DFT-r2SCAN gives Zr2CdN [P6_3/mmc, no. 194] a density of 7.31 g/cm³, an energy above competing phases of -4 meV/atom, a cohesive energy of 5.39 eV/atom and a states at Fermi level of 0.37 per eV per atom.